Computed values

* HfZrGeSiS₈ (I4̄, tetragonal): MACE-MPA-0 (machine-learned potential) lowest Γ-point phonon frequency excluding acoustic modes (imaginary reported as negative) 70.18 cm⁻¹
* 4H-ZnS (P6₃mc, hexagonal): DFT (PBE) lowest Γ-point phonon frequency excluding acoustic modes (imaginary reported as negative) 54.07 cm⁻¹, average ε_∞ 5.886 [experiment: ZnS (cubic, F-43m): electronic permittivity 5.1 (298 K)]
* Li₃GaN₂ (I4₁/amd, tetragonal): DFT (PBEsol) lowest Γ-point phonon frequency excluding acoustic modes (imaginary reported as negative) -121.7 cm⁻¹, average ε_∞ 5.774, polarization-averaged long-wavelength refractive index 2.403
* GaAl₂PAs₂ (P3m1, trigonal), at 6 GPa: DFT (PBEsol) lowest Γ-point phonon frequency excluding acoustic modes (imaginary reported as negative) 53.79 cm⁻¹, average ε_∞ 9.771
* CaTiCo₁₀ (P6/mmm, hexagonal): PET-OMat-S (machine-learned potential) lowest Γ-point phonon frequency excluding acoustic modes (imaginary reported as negative) 35.07 cm⁻¹
* SrAl2TiO6 (P4/mmm): DFT (PBEsol) lowest Γ-point phonon frequency excluding acoustic modes (imaginary reported as negative) -397.8 cm⁻¹
* Ag8Cu7Al (P3m1): EAM (force field) lowest Γ-point phonon frequency excluding acoustic modes (imaginary reported as negative) 15.51 cm⁻¹
* ZrTi₃O₈ (P4̄m2, tetragonal): DFT (PBE) lowest Γ-point phonon frequency excluding acoustic modes (imaginary reported as negative) -125.3 cm⁻¹, average ε_∞ 6.095, polarization-averaged long-wavelength refractive index 2.469, birefringence (n_e − n_o) -0.141